Cu₃InO₂ in Cmme by LDA (remark: doubtful: it relaxed to a cell whose proportions differ from the given one's by over 8%) -> density of states within about 0.4 eV of the Fermi level 0.239 states/eV per atom
Mo₂N₃Nb in P6̄m2 by GGA-PBEsol -> density of states within about 0.4 eV of the Fermi level 0.425 states/eV per atom
GePb₉Sn₆ in R3m by RPBE -> density of states within about 0.4 eV of the Fermi level 0.293 states/eV per atom
ordered W₀.₅Mo₀.₅Te₂ in Pmn2₁, biaxially strained by -0.5% in the (001) plane by optB88-vdW -> density of states within about 0.4 eV of the Fermi level 0.315 states/eV per atom
Co₄Fe₇Ni₃ in P4/mmm by r²SCAN -> density of states within about 0.4 eV of the Fermi level 0.786 states/eV per atom, spin polarisation near the Fermi level -66.60 %, largest spin moment on one atom 3.049 μB
AgCu₂Sb in P3m1, -1.5% uniaxial strain parallel to [112̄0] by GGA-PBE -> density of states within about 0.4 eV of the Fermi level 0.373 states/eV per atom, energy relative to the unstrained cell 0.520 meV/atom, uniaxial stress, positive in tension -0.579 GPa
Co₄Fe₃Pd₅ in Pmmm, constrained to the Fe₃Co₄Ni₅ lattice by LDA -> density of states within about 0.4 eV of the Fermi level 0.919 states/eV per atom, spin polarisation near the Fermi level -32.94 %, largest spin moment on one atom 2.756 μB
MoS₈Sn₂Ta in Pmm2, biaxially strained by +1% in the (010) plane by LDA -> density of states within about 0.4 eV of the Fermi level 0.429 states/eV per atom
antimony in Cmmm by LDA -> density of states within about 0.4 eV of the Fermi level 0.544 states/eV per atom
CoNi₉Pt₂ in Cmmm by GGA-PBE -> density of states within about 0.4 eV of the Fermi level 1.455 states/eV per atom, spin polarisation near the Fermi level -61.58 %, largest spin moment on one atom 1.868 μB
MnFe2Ni9 in Cmmm by vdW-DF-cx -> density of states within about 0.4 eV of the Fermi level 0.841 states/eV per atom, spin polarisation near the Fermi level -36.99 %, largest spin moment on one atom 3.329 μB
vanadium(III) oxyfluoride in Pnma by GGA-PBEsol -> density of states within about 0.4 eV of the Fermi level 0.301 states/eV per atom, spin polarisation near the Fermi level 99.67 %, largest spin moment on one atom 1.837 μB